First-principles data

| Crystal | System | Method | Remark | Impurity-induced excess boundary resistance (resistance × area) [fΩ m²] | Specific resistance (resistance × area) [fΩ m²] | Electron reflection coefficient R (mean) [%] | G/A (Landauer) [×10¹⁵ S/m²] |
|---|---|---|---|---|---|---|---|
| Mn replacing Ni at a (101) twin boundary in NiSi (MnP-type) | 0.99 solute atoms/nm² | LDA + Landauer transport | the same calculation in r2SCAN missed its lab check on pure metals' clean boundaries; a lower structure may exist; the solute hardly binds there; the solute's site lies off the boundary plane; the functionals differ widely on the added resistance; what a magnetic solute adds depends strongly on the functional; may not be converged | -0.050 | 1.53 | 49.2 | 0.3223 |